First-principles data

When neutral antisite magnesium on the yttrium sublattice in Mg3Y3IrAgCu (P3) (cell size N_atoms = 27) is calculated with vdW-DF3-opt2, the electronic DOS in a window of about ±0.4 eV centered on the Fermi energy is 0.706 states/eV per atom.
We ran r2SCAN+SOC on YbIn3 (Pm-3m) and found that its formation energy per atom is -0.49 eV/atom.
When Nb6CN5 (P-6m2) is calculated with HSEsol, the electronic DOS in a window of about ±0.4 eV centered on the Fermi energy is 0.218 states/eV per atom.
When the (010) surface of Ta5Co (Cmmm) (19.9 Å film) is calculated with DFT-PBEsol, the work function Φ is 4.71 eV.
We ran DFT-HSE06 on ErPdCu4 (F-43m) (remark: doubtful: the run may have ended in a false, metastable or unconverged electronic or spin state) and found that its electronic DOS in a window of about ±0.4 eV centered on the Fermi energy is 0.956 states/eV per atom, its DOS spin polarization near E_F is -58.51 % and its maximum spin magnetic moment on a single atom is 2.893 Bohr magnetons.
We ran DFT-PBEsol on YScZr6Cu4 (I4mm) and found that its longitudinal acoustic velocity (polycrystalline average) is 4.857 km/s, its speed of sound (shear waves, polycrystal) is 2.549 km/s and its θ_D from elastic constants is 317.0 K.
When a hydrogen dopant on an oxygen site in cubic antiperovskite Ba3SnO (1/8 substitution) is calculated with DFT-HSE06, the net magnetic moment of the simulation cell (spin only) is 2.999 Bohr magnetons and the maximum spin magnetic moment on a single atom is 0.162 Bohr magnetons.
When the (11-20) surface plane of In3GaTe4 (R-3m) (10.7 Å thin film) is calculated with DFT (LDA) (remark: doubtful: it includes the strain energy of another functional's geometry), the surface energy γ is 0.53 J/m^2.
In the lab, LiTaO3 (R3c) shows a band gap of 4.7 eV. When ferroelectric LiTaO3 is calculated with LAK, the calculated largest E_g near the Fermi energy is 4.515 eV and the calculated E_gap (HOMO-LUMO) is 4.515 eV.
Experimentally, undoped TeO2 (amorphous) has an optical gap of 3.44 eV. When V substituting for Te in TeO2 (C2/c) (1 in 8) is calculated with DFT-PBEsol (remark: doubtful), the calculated largest E_g near the Fermi energy is 1.411 eV.
We ran DFT-HSE06 on Y6In5Ga (Cmmm) and found that its electronic DOS in a window of about ±0.4 eV centered on the Fermi energy is 0.442 states/eV per atom.
We ran DFT-HSE06 on a (10-10) surface slab of MgCd3Zn2S6 (~12 Å slab cut parallel to {11-20} of the hexagonal parent structure, with Te occupying the outermost S sites) and found that its calculated band gap is 3.17 eV.
When a zirconium dopant on a tantalum site in 211 MAX phase Ta2AlC (25% Zr doping) is calculated with WC, the electronic DOS in a window of about ±0.4 eV centered on the Fermi energy is 0.335 states/eV per atom.
When N substituting for C (site 1 of 4) in SnSi7C8 (C2) (1 in 24) is calculated with r2SCAN+D3(BJ)-ATM (remark: doubtful: the cell isn't fully relaxed), the substitution energy is -0.18 eV.
When MnFe2MgN (P4/mmm) is calculated with DFT-PBEsol, the electronic DOS in a window of about ±0.4 eV centered on the Fermi energy is 0.901 states/eV per atom, the DOS spin polarization near E_F is -18.97 %, the Voigt–Reuss–Hill shear modulus is 109.6 GPa, the Hill-averaged Young's modulus is 277.1 GPa, the C11 is 335.5 GPa and the C12 is 107.2 GPa.
When Cl substituting for C (site 2 of 5) in SiC (P3m1) (1 in 20) is calculated with DFT-r2SCAN (remark: doubtful: the cell, or its vacuum, may be too small for this result), the substitution energy is 4.80 eV.
We ran MACE-MPA-0 (machine-learned potential) on CaPb2SnTe2S2 (P2/m) and found that its volume is 30.5 Å³/atom.
When Sb substituting for Fe in fcc Fe (Fm-3m) (1 in 27) is calculated with DFT (LDA) (remark: doubtful: it includes the strain energy of another functional's geometry), the substitution energy is -0.37 eV.
When a (10-10) surface slab of La6In2Sb (roughly 8 angstroms thick, using the ordered phase's crystallographic axes, outermost indium atoms replaced by gallium) is calculated with DFT-PBEsol (remark: doubtful), the electronic DOS in a window of about ±0.2 eV centered on the Fermi energy is 1.503 states/eV per atom.
We ran PET-OMAD-S+D3(BJ) (machine-learned potential) on SrMg5Se6 (C2/m) and found that its θ_D from elastic constants is 358.1 K.
When As substituting for O in MgSeO4 (I-4) (1 in 16) is calculated with TPSS (remark: doubtful), the calculated largest E_g near the Fermi energy is 1.264 eV.
We ran r2SCAN+rVV10 on CsLiFeS2 (Cmme) and found that its net magnetic moment of the simulation cell (spin only) is 24 Bohr magnetons and its maximum spin magnetic moment on a single atom is 3.399 Bohr magnetons.
When ScIn3Cr2O12 (Amm2) is calculated with LAK (remark: doubtful: it includes the strain energy of another functional's geometry), the mixing energy relative to In2CrO6 and Sc2CrO6 in the I-42m structure is 7.290 meV/atom.
We ran DFT-HSE06 on Ga substituting for Si (site 1 of 4) in SnSi4Ge5 (R3m) (1 in 16) and found that its electronic DOS in a window of about ±0.4 eV centered on the Fermi energy is 0.074 states/eV per atom.